Computed values

* hexagonal Al3Ir in #194, freestanding 0.83-nm-thick (10-10)-oriented thin film, 7 atomic planes, top and bottom surfaces terminated by aluminum: RPBE on rescaled r²SCAN geometries (remark: not checked against measurements) excess energy over the bulk crystal (0 K, surplus atoms referred to Al metal) 0.299 eV/atom, excess energy per nominal surface area (0 K, surplus atoms referred to Al metal) 1.27 J/m²
* TaN in Fm-3m, free-standing 0.38 nm thick (111) film, 3 atomic layers, both faces Ta-terminated: RPBE on rescaled r²SCAN geometries (remark: not checked against measurements) excess energy over the bulk crystal (0 K, surplus atoms referred to Ta metal) 0.728 eV/atom, excess energy per nominal surface area (0 K, surplus atoms referred to Ta metal) 2.05 J/m²